DFT results

r2SCAN meta-GGA predicts that TaAs (tantalum arsenide) (I41md) (biaxial ε_∥ = -3%, (110) plane) has a strain energy per atom of 45.62 meV/atom and an avg. in-plane stress (+ = tension) of -14.87 GPa.
PBE+D3(BJ) predicts that BaBiSe2Br (I4mm) has an electronic DOS in a window of about ±0.2 eV centered on the Fermi energy of 0.258 states/eV per atom, an elastic stiffness coefficient c11 of 47.38 GPa, an elastic stiffness coefficient c12 of 34.78 GPa, an elastic stiffness coefficient c13 of 7.59 GPa, an elastic stiffness coefficient c33 of 32.58 GPa and an elastic stiffness coefficient c44 of -8.77 GPa.
DFT (PBE) predicts that a 2D slab of VZr2Se6 has an electron work function of 5.51 eV.
DFT (PBE) gives K2As2SnS6 (P-3) (remark: without LO-TO splitting) a highest optical phonon frequency at Γ of 383 cm⁻¹.